[r2SCAN+rVV10] EuCa3Se2S2 (I4/mmm, No. 139) (remark: the magnetic order is undecided): maximum magnetic moment on an individual atom = 6.78 Bohr magnetons, μ_0M = 0.41 T, modulus of the electron spin polarization P(E_F) = 92 %, energy gain of the FM state over the most stable alternative spin configuration = 2 meV per magnetic atom
[r²SCAN] Pb2Cu5Hf8 (I4/mmm, No. 139) (remark: the magnetic order is undecided): maximum magnetic moment on an individual atom = 0.16 Bohr magnetons, μ_0M = 0.03 T, modulus of the electron spin polarization P(E_F) = 13 %, energy gain of the FM state over the most stable alternative spin configuration = 0.0 meV per magnetic atom